DFT results

- reaction CH2C(C)CH2* → CH2C(C)CH* + H* on Al-terminated RuAl(100) precovered with 1.9 tmm per nm², 1.07 nm² cell, tmm: trimethylenemethane: rev-vdW-DF2 (remark: not checked against measurements) reaction energy (each species adsorbed separately) 1.37 eV
- gas-phase reaction Te(OMe)2 → TeH(OMe) + HCHO: ωB97M-V//PBE0-D3(BJ) (remark: not checked against measurements) activation enthalpy at 298 K (one step) 194.2 kJ/mol, Gibbs energy of activation at 298 K and 1 bar (one step) 197 kJ/mol, Gibbs energy of activation at 500 K and 1 bar (one step) 198 kJ/mol, Gibbs energy of activation at 700 K and 1 bar (one step) 198 kJ/mol
- (0001)-oriented α-Al2O3 with 2.9 HF/nm² adsorbed on a previously adsorbate-free surface, removal of one surface atom as H2O(g), lateral cell area of 1.37 nm²: HSE06//r2SCAN+rVV10 (remark: not checked against measurements; an upper bound) removal energy (at the easiest site found, with any ligands taken from the surface) 2.31 eV
- hexagonal MoSe2 (2H, P63/mmc) with 12.5% Nb occupancy of the Mo site (2.0×10²¹ Nb atoms/cm³), bulk layered structure, periodically repeated neutral impurities, r2SCAN+rVV10 lattice of the pure host, spin-orbit coupling not included: HSE06 on r2SCAN+rVV10 geometries (remark: this method missed its lab check) calculated change in the band gap on doping (between the host-like band edges) -0.160 eV
- a single Mo adatom on Ru(0001) with Ag in a quarter of its top layer: GGA-PBEsol (remark: the added element's arrangement is assumed) distance to the nearest Ru atom (at its lowest site) 2.33 Å, height above the clean surface's outermost atom (at its lowest site) 1.27 Å, Bader charge (at its lowest site) 0.48 e, magnitude of its Hirshfeld spin moment (at its lowest site) 0.00 μB
- AlCu [C2/m], antisite–interstitial pair (Al_Cu + Cu_i), lowest-energy configuration found, unit cell with β = 125°: r²SCAN relaxation volume (100-site supercell) 14.5 Å³
- TiN(111) with a full layer of O in place of the next N layer, with adsorbed N2O, coverage 1.08 per nm², reacted: split into N2 (unbound) and O (on Ti), 1 N-O bond opened: r2SCAN+rVV10 (remark: not checked against measurements; an idealized termination; other products may be lower) reactive adsorption energy from the gas (negative if exothermic) -3.12 eV
- cobalt at the Σ13 (510) symmetric tilt boundary about the [001] axis in fcc copper, substitutional at Cu site, 3.07 solute atoms/nm²: r²SCAN shortest Co-Cu distance 2.58 Å, Bader charge of the Co solute 0.32 e, expansion normal to the boundary, relative to the clean one -0.01 Å, magnetic moment of the Co solute 1.98 μB
- gas-phase dissociative ionization e⁻ + SbH2Ph → SbH2⁺ + Ph + 2 e⁻: r2SCAN-D4//ωB97X-D3(BJ) (remark: not checked against measurements) thermochemical threshold energy at 0 K 11.43 eV
- zinc-blende ZnSe [F-43m], interstitial H next to interstitial H, in its lowest form at each charge: r²SCAN (remark: not checked against measurements) lowest principal value of the elastic dipole (positive if it expands the crystal) (charge 0) 2.4 eV, middle principal value of the elastic dipole (positive if it expands the crystal) (charge 0) 2.9 eV, highest principal value of the elastic dipole (positive if it expands the crystal) (charge 0) 2.9 eV
- alpha-quartz silicon(IV) oxide [P3221], (B_Si + F_O) complex, ground-state configuration in each charge state: HSE (remark: not checked against measurements) lowest principal value of the elastic dipole (positive if it expands the crystal) (charge 0) -3.6 eV, middle principal value of the elastic dipole (positive if it expands the crystal) (charge 0) -2.8 eV, highest principal value of the elastic dipole (positive if it expands the crystal) (charge 0) 3.2 eV
- gas-phase dissociation GeH3(tBu) → GeH3 + tBu: ωB97M-V//ωB97X-D3(BJ) (remark: not checked against measurements) bond dissociation energy at 0 K 2.93 eV
- the aqueous equilibrium [Co(H2O)6]²⁺ + CH5N ⇌ [Co(CH5N)(H2O)5]²⁺ + H2O, ligand, in any protonation state: methylamine: r2SCAN-D4/SMD//B3LYP-D4 with 12 explicit outer waters (remark: the same calculation in ωB97M-V/SMD missed its lab check; the method's mean absolute error on like measurements is 1.9 log units) log10 of the binding constant at 25 °C 3.9
- W(110) (clean surface), TaCl5 adsorbed, lateral cell area: 1.13 nm²: r2SCAN+rVV10 molecular adsorption energy (negative if bound) -4.57 eV
- NiSi [Pnma], Co migration by the vacancy mechanism, on Ni's site, paired with a vacancy of Ni, axes b < a < c, rich limits set by the pure elements or spontaneous vacancies, ignoring other compounds: RPBE on r2SCAN geometries (remark: the same calculation in r2SCAN missed its lab check; diffusion in real samples may be far faster) activation energy of diffusion with equilibrium vacancies (Ni-rich) 4.31 eV, activation energy of diffusion with equilibrium vacancies (Si-rich) 3.38 eV
- electron-attachment-induced fragmentation of vapor-phase RhI2 into RhI⁻ and neutral I: ωB97M-V//ωB97X-D3(BJ) (remark: not checked against measurements; a ground state's spin is unsure) thermochemical threshold energy at 0 K 0.08 eV
- an O vacancy holding one H in amorphous InGaZnO4 (cooled at 270 K/ps), charge -1, with H bonded to Ga at 1.57 Å, and 2.66 Å from the nearest O: r²SCAN (remark: a learned potential made the glass; this method's wavenumbers just missed their lab check) highest harmonic wavenumber of H 1871 cm-1, Bader charge of H -0.42 e
- bare Ir(111) slab, Ir atom (bonded to 6 C, and to 3 Ir of the surface) of intact adsorbed (1,3-cyclohexadiene)(methylcyclopentadienyl)iridium, surface coverage 0.98 nm⁻²: PBEsol ΔSCF on r2SCAN+rVV10 geometries (remark: its lab check passed, but had no case like this; partly dissociated, with a bond stretched by over 18%; less sure for a transition metal in a compound) core-level Ir 4f7/2 binding energy (from the Fermi level, calibrated to one measured line) 61.15 eV, core-level Ir 4f7/2 binding-energy shift (relative to the substrate's own line) 0.35 eV
- splitting of chemisorbed Rh(CH2CHCHCH2) into a rhodium adatom and adsorbed CH2CHCHCH2 on Rh(211): rev-vdW-DF2 (remark: the saddle is mainly another motion than the bond's breaking) Rh-C distance in the transition state (breaking bond) 2.13 Å, magnitude of the transition state's imaginary frequency (rigid slab) 85 cm-1, net Bader charge on the adsorbate in the transition state -0.10 e, zero-point correction to the forward barrier -0.01 eV
- free-standing fluorite-type CeO2 (Fm-3m) nanosheet with (111) faces and 5 cation layers, adsorbate-free: r2SCAN+rVV10 (remark: not checked against measurements) surface stress along the cell's 7.67 Å edge (positive if tensile) 3.58 N/m, surface stress perpendicular to the cell's 7.67 Å edge (positive if tensile) 3.57 N/m, magnitude of the shear surface stress along the cell's 7.67 Å edge 0.00 N/m
- reaction SiH3SiH* → SiH3* + SiH* on Ru/Si-terminated CsCl-type RuSi(110): harmonic transition-state theory on rev-vdW-DF2 (remark: this method missed its lab check on barriers; a bond is so stretched that an adsorbate may be little more than its pieces) log10 of the forward rate constant in s⁻¹ (200 °C) 6.0, log10 of the forward rate constant in s⁻¹ (300 °C) 7.2, log10 of the forward rate constant in s⁻¹ (400 °C) 8.1
- AlAu [P21/m], Al_Au, Au 2e site, nearest neighbor Al at 2.59 Å, β = 92°: PBEsol + defect scattering theory (remark: not checked against measurements) residual resistivity in the dilute limit (averaged over directions) 6.90 μΩ cm per at.%
- V lattice-matched in-plane to an Nb(110) substrate: r2SCAN+rVV10 biaxial misfit strain (positive if stretched) (against its own bcc (110)) 10.7 %
- disilicon dinitride oxide (Si2N2O) [Cmc21], Cu_Si, charge -1, spin 1, about C1 symmetry, nucleus: Cu with 1 O at 1.82 Å and 3 N at 1.87 to 1.91 Å, part of the defect and with the most spin: PBEsol on HSE06 geometries (remark: not checked against measurements) quadrupole coupling eQVzz/h of ⁶³Cu -49.8 MHz